DFT results

1. Ni4InSb (Cmcm): r²SCAN density 9.30 g/cm³, signed distance to the hull of all other phases (positive above) 27 meV/atom, E_coh 4.07 eV per atom, DOS(EF) 0.55 per eV per atom
2. AcSe3Si (P2_1/c, No. 14): r2SCAN+rVV10 density 5.93 g/cm³, signed distance to the hull of all other phases (positive above) -91 meV/atom, E_coh 4.85 eV per atom
3. Ni2HfSb (P63/mmc): r²SCAN density 11.15 g/cm³, signed distance to the hull of all other phases (positive above) 50 meV/atom, E_coh 5.09 eV per atom, DOS(EF) 0.66 per eV per atom
4. Fe8Ga7MnO48Te8 (C2, No. 5): HSE density 6.08 g/cm³, signed distance to the hull of all other phases (positive above) 76 meV/atom
5. alpha-BeO4S: r2SCAN+rVV10 density 2.59 g/cm³, signed distance to the hull of all other phases (positive above) -174 meV/atom, E_coh 5.05 eV per atom [measured: density = 2.443 g/cm³ (tetragonal)]
6. Hf4N (Pmna): r²SCAN density 13.11 g/cm³, signed distance to the hull of all other phases (positive above) 4 meV/atom, E_coh 6.89 eV per atom, DOS(EF) 0.48 per eV per atom
7. Ni2Y3Zn9 (Immm, No. 71): r²SCAN density 6.89 g/cm³, signed distance to the hull of all other phases (positive above) 35 meV/atom, E_coh 2.87 eV per atom, DOS(EF) 0.59 per eV per atom
8. MoN2Sc (Pnma, No. 62): r²SCAN density 6.58 g/cm³, E_coh 6.17 eV per atom, DOS(EF) 0.061 per eV per atom
9. N48RuW7Zr24 (Cm, No. 8): r²SCAN density 7.08 g/cm³, E_coh 6.73 eV per atom
10. YMn2O5 (Pbam): r2SCAN+U density 5.28 g/cm³, signed distance to the hull of all other phases (positive above) -46 meV/atom
11. AlB8Nb2Ta (P6/mmm, No. 191): r²SCAN density 7.34 g/cm³, signed distance to the hull of all other phases (positive above) 54 meV/atom, E_coh 6.70 eV per atom, DOS(EF) 0.26 per eV per atom
12. CdCuSm (P-62m, No. 189): r²SCAN density 8.41 g/cm³, signed distance to the hull of all other phases (positive above) 1 meV/atom, DOS(EF) 0.73 per eV per atom
13. NiO3Te (Pnma, No. 62): r2SCAN+U density 6.63 g/cm³, signed distance to the hull of all other phases (positive above) 44 meV/atom
14. HgO6Ta2 (Pbcn, No. 60): r2SCAN+rVV10 density 9.59 g/cm³, signed distance to the hull of all other phases (positive above) 39 meV/atom, E_coh 6.36 eV per atom
15. CoTa5 (Cmmm, No. 65): r²SCAN density 15.73 g/cm³, signed distance to the hull of all other phases (positive above) 68 meV/atom, E_coh 7.45 eV per atom, DOS(EF) 0.81 per eV per atom
16. La3Nb8O24 (C2/m): r2SCAN+rVV10 density 5.25 g/cm³, signed distance to the hull of all other phases (positive above) 22 meV/atom, E_coh 7.05 eV per atom, DOS(EF) 0.08 per eV per atom
17. monoclinic AgO: r²SCAN density 7.60 g/cm³, signed distance to the hull of all other phases (positive above) -34 meV/atom, E_coh 3.01 eV per atom [measured: density = 7.483 g/cm³ (298 K)]
18. defect chalcopyrite CdIn2Se4 (I-4, No. 82): r2SCAN+rVV10 density 5.45 g/cm³, signed distance to the hull of all other phases (positive above) -25 meV/atom, E_coh 3.19 eV per atom [measured: density = 5.54 g/cm³ (β)]
19. CdNSc3 (Pm-3m, No. 221): r²SCAN density 4.91 g/cm³, signed distance to the hull of all other phases (positive above) -99 meV/atom, E_coh 4.71 eV per atom, DOS(EF) 0.16 per eV per atom
20. Al4ErFe8 (I4/mmm, No. 139): r²SCAN density 6.64 g/cm³, signed distance to the hull of all other phases (positive above) 70 meV/atom, DOS(EF) 0.59 per eV per atom
21. Cu2OSc6 (C2/m, No. 12): r²SCAN density 4.16 g/cm³, signed distance to the hull of all other phases (positive above) 60 meV/atom, E_coh 4.70 eV per atom, DOS(EF) 0.76 per eV per atom
22. Ba2La2Se5 (Cmce): r²SCAN density 5.69 g/cm³, signed distance to the hull of all other phases (positive above) 14 meV/atom, E_coh 5.10 eV per atom
23. Ga2SSe (P-3m1, No. 164): r2SCAN+rVV10 density 4.50 g/cm³, signed distance to the hull of all other phases (positive above) 11 meV/atom, E_coh 3.66 eV per atom
24. In7P8S8TiZn8 (R3m, No. 160): B3LYP density 4.08 g/cm³, signed distance to the hull of all other phases (positive above) 79 meV/atom
25. GaPtZn (Pnma, No. 62): MS2 density 12.31 g/cm³, DOS(EF) 0.24 per eV per atom
26. AsBaCsS4 (Pnma, No. 62): r²SCAN density 3.68 g/cm³, signed distance to the hull of all other phases (positive above) -35 meV/atom, E_coh 3.75 eV per atom
27. BaLiN (P4_2/mmc, No. 131): r²SCAN density 4.25 g/cm³, signed distance to the hull of all other phases (positive above) 55 meV/atom, E_coh 3.29 eV per atom
28. O4PbZr (I4_1/a, No. 88): r²SCAN density 8.24 g/cm³, signed distance to the hull of all other phases (positive above) 47 meV/atom, E_coh 5.62 eV per atom
29. Ce2BiTe (P4/mmm): r2SCAN+rVV10 density 7.49 g/cm³, signed distance to the hull of all other phases (positive above) -4 meV/atom, E_coh 4.87 eV per atom, DOS(EF) 0.68 per eV per atom
30. LiMnBO3 (P-6): r2SCAN+U density 3.32 g/cm³, signed distance to the hull of all other phases (positive above) -23 meV/atom
31. 1T-PtS2 (P-3m1, No. 164): r²SCAN density 7.03 g/cm³, signed distance to the hull of all other phases (positive above) -86 meV/atom, E_coh 4.31 eV per atom [measured: density = 7.7 g/cm³ (CdI2 type, single crystal, slightly Pt-deficient, hydrostatic weighing), cohesive energy = 4.25 eV per atom (heats of formation)]
32. Gd10S19 (P42/n): r²SCAN density 5.95 g/cm³, signed distance to the hull of all other phases (positive above) -8 meV/atom, E_coh 5.37 eV per atom